First-principles data

Formula, Symmetry, System, Method, Remark, Quadrupole coupling eQVzz/h of ⁶⁹Ga [MHz], Net spin on the atom (in its Voronoi cell) [electrons]
wurtzite gallium nitride, No. 186, "complex formed by Ge replacing Ga and interstitial F, charge +1, spin 1/2, about C1 symmetry, nucleus: Ga with 4 N at 1.95 to 1.97 Å, 2.65 Å from the atom with the most spin", DD-PBE0 on HSE06 geometries, this charge is never the stable one, -3.05, -0.001